HSE06 ΔSCF on r2SCAN+rVV10 geometries gives a surface O atom (bonded to H and Hf, and to Mo of the adsorbate; donating an H bond to O; 0.1 Å above the adsorbate-free surface's top heavy atom) beside intact adsorbed MoF6 on OH-terminated m-HfO2(-111) (terminal OH: 2.3 nm⁻², bridging OH: 2.3 nm⁻²) (adsorbate coverage of 0.76 per nm²) (remark: its lab check passed, but had no case like this; partly dissociated, with a bond stretched by over 18%) an O 1s binding energy (referenced to the vacuum level of the adsorbate-free surface, calibrated to one measured line) of 537.19 eV and an O 1s relative binding energy (substrate line set to zero) of 2.00 eV. r2SCAN ΔSCF on r2SCAN+rVV10 geometries predicts that a surface O atom (bonded to Al, and to P of the adsorbate; level with the adsorbate-free surface's top heavy atom) beside reacted PCl3 (split into Cl2P (on O) and HCl (with H from the slab, with no bond to the surface)) on amorphous Al2O3 surface at a coverage of 7.2 OH per nm² (adsorbate coverage of 0.90 per nm²) (remark: its lab check passed, but had no case like this; one small patch, and a learned potential made the glass; the surface is metastable, as it has a lower form; other products may be lower) has an O 1s binding energy (referenced to the vacuum level of the adsorbate-free surface, calibrated to one measured line) of 537.02 eV, an O 1s relative binding energy (substrate line set to zero) of 0.99 eV, an initial-state component of the O 1s binding energy shift with respect to the substrate line of 0.88 eV and a final-state (screening) contribution to the O 1s binding energy shift from the substrate line of 0.11 eV. PBEsol ΔSCF on r2SCAN+rVV10 geometries gives a surface O atom (bonded to H and Si, and to Al of the adsorbate; 0.1 Å below the adsorbate-free surface's top heavy atom) beside the adsorbed product of the step O-AlMe(OiPr)* + O3 → O-AlMe(OCMe2-OOOH)* (earlier: AlMe2(OiPr) monomer binds at O-H and loses Me as CH4) on (101)-oriented α-cristobalite SiO2 with a single-silanol surface concentration of 4.9 × 10¹⁴ cm⁻² (adsorbate coverage of 0.61 per nm²) (remark: its lab check passed, but had no case like this; the product may have lower forms) an O 1s binding energy (referenced to the vacuum level of the adsorbate-free surface, calibrated to one measured line) of 539.79 eV and an O 1s relative binding energy (substrate line set to zero) of 1.85 eV.